DFT results

Q: What does PBEsol+D3(BJ) give for rhombohedral ordered AlAs0.5Sb0.5 (#160)?
A: The bulk modulus B0 is 64 GPa.

Task: estimate the DFT (PBE) result for half-Heusler TiPtGe (ε_biax = +0.8% in the (001) plane).
Answer: mean atomic volume 18 Å³ per atom

Q: What does DFT (PBEsol) give for CoNi3 (I4/mmm) (+2% uniaxial strain along [001])?
A: The cell parameter a is 3.436 Å, the unit-cell edge length c is 7.113 Å, the calculated density is 9.292 g/cm3, the average nearest-neighbor distance is 2.430 Å, the minimum distance from Co to its nearest neighbors is 2.430 Å and the d_max from Co to its first coordination shell is 2.473 Å.

In experiments on ZnWO4 (P2/c), the refractive index is 2.2.
Q: What does DFT (PBEsol) give for monoclinic ZnWO4 (#13)?
A: The minimum optical phonon frequency ω_min at the Γ point (imaginary modes negative) is 91.05 cm^-1, the ⟨ε∞⟩ is 5.461 and the static refractive index n(0) averaged over directions is 2.337.

Q: What does DFT (PBEsol) give for tetragonal ordered Ga0.875Al0.125P (#115)?
A: The calculated density is 3.928 g/cm3, the average nearest-neighbor distance is 2.357 Å, the cell parameter a is 3.850 Å, the unit-cell edge length c is 21.76 Å and the average nearest-neighbor distance at the 4-coordinate P site is 2.357 Å.

Task: estimate the optB86b-vdW result for trigonal FePtNi (#156) ((0001) biaxial strain, ε∥ = +3%, ε⊥ = 0).
Answer: magnetization M 1.3 μ_B/atom

Task: estimate the DFT (r2SCAN) result for monoclinic Sn4Ge4SeTe7 (#8) ((100) biaxial strain, ε∥ = -2.25%, ε⊥ = 0).
Answer: total energy per atom referenced to zero strain 9.831 meV per atom and average in-plane stress (tensile positive) -2.330 GPa

Task: estimate the DFT (PBE) result for Ni3Al4 (C2/m).
Answer: cell parameter a 11.41 Å, b-axis length 3.883 Å, unit-cell edge length c 4.800 Å, calculated density 4.657 g/cm3, average nearest-neighbor distance 2.417 Å and β (conventional cell) 107.7 °

Q: What does MS2 give for Nb7Co6 mu phase (uniaxial strain ε = -1% along [0001])?
A: The calculated electronic band gap is 0.0 eV.

Task: estimate the MACE-MPA-0 (machine-learned potential) result for hexagonal AuMg3 (#187).
Answer: ΔEf -0.2 eV atom⁻¹

Task: estimate the SevenNet-0 (machine-learned potential) result for tetragonal BaLaAlO4 (#107).
Answer: polycrystalline shear modulus in the Voigt-Reuss-Hill approximation 57.99 GPa, VRH Young's modulus 150.0 GPa, elastic tensor component C11 199.2 GPa, elastic tensor component C12 90.55 GPa, elastic tensor component C13 89.44 GPa and elastic tensor component C33 158.4 GPa

Task: estimate the DFT (PBEsol) result for a sheet of CoBr2 (remark: not the ground state).
Answer: DOS near EF (about ±0.2 eV) 1.784 states/eV per atom, spin polarisation near the Fermi level -66.29 % and largest on-site spin moment 2.279 μB

Task: estimate the DFT (LDA) result for monoclinic VSnS4 (#12).
Answer: magnetization M 0.0 μ_B/atom

Task: estimate the EAM (force field) result for tetragonal Fe4Co3Ni (#123) (uniaxial strain ε = +0.5% along [110]).
Answer: total energy per atom referenced to zero strain 0.054 meV per atom and uniaxial tensile stress (negative in compression) 0.302 GPa

Task: estimate the MACE-MPA-0 (machine-learned potential) result for LiCuSn (P63/mmc).
Answer: bulk modulus B0 59 GPa

Q: What does PBE+U give for tetragonal Na6Fe2O5 (#136)?
A: The largest on-site spin moment is 3.650 μB.

Q: What does rVV10 give for monoclinic SnMoS2Se2 (#8) (remark: doubtful)?
A: The DOS near EF (about ±0.2 eV) is 0.364 states/eV per atom.

Q: What does DFT (LDA) give for Ca3SbVO7 (I4mm)?
A: The DOS near EF (about ±0.4 eV) is 0.250 states/eV per atom, the spin polarisation near the Fermi level is 73.34 % and the largest on-site spin moment is 1.544 μB.

Q: What does DFT (r2SCAN) give for tetragonal ordered InP0.5As0.5 (#115)?
A: The bulk modulus B0 is 63 GPa.

Task: estimate the optB88-vdW result for a sheet of VSe2 (+0.5% uniaxial strain along a shortest lattice vector) (remark: not the ground state).
Answer: work function Φ 5.2 eV

Task: estimate the HSE06@PBE result for monoclinic Hf2Si2SO7 (#8) ([100]–[010] shear strain: +1.8%).
Answer: calculated electronic band gap 4.9 eV

Q: What does PET-OMat-S (machine-learned potential) give for A15 V3As (ε_biax = +1% in the (110) plane) (remark: without LO-TO splitting)?
A: The ω_max(Γ) is 267 cm^-1.

Q: What does DFT (r2SCAN) give for hexagonal MoP (#194) (remark: doubtful)?
A: The ΔEf is -0.7 eV atom⁻¹.

Q: What does PET-OMat-S (machine-learned potential) give for Ga2AlP2Sb (P3m1)?
A: The elastic tensor component C44 is 32.22 GPa.